Calculated properties

Calculations on gaseous LaCl2(NMe2) (name: dichloro(dimethylamido)lanthanum) with binary-encounter-Bethe (BEB) theory on G0W0 levels//ωB97X-D3(BJ) (remark: not checked against measurements) yield a total electron-impact ionization cross section Q_ion(70 eV) of 21.5 Å², a total electron-impact ionization cross section Q_ion(100 eV) of 20.5 Å², a total electron-impact ionization cross section Q_ion(200 eV) of 15.9 Å², a total electron-impact ionization cross section Q_ion(500 eV) of 9.12 Å² and a total electron-impact ionization cross section Q_ion(1000 eV) of 5.47 Å². Calculations on one impact of a neutral 35 eV Ar atom on reconstructed β-Si3N4(0001) surface, free of adsorbates (incidence 0° from the normal, target 0.1 Å from the outermost atom, N, straight path 0.10 Å from N at the top and 1.47 Å from Si located 0.6 Å below the top, T_slab = 0 K) with r2SCAN molecular dynamics (remark: the slab is thin for this impact; one trajectory, not a mean) yield a final kinetic energy of the remaining atoms after 313 fs of 3.66 eV, a rise in the system's potential energy when the run ends at 313 fs of 9.66 eV and a cumulative energy removed by heat-bath damping at the end of the run (t = 313 fs) of 19.60 eV.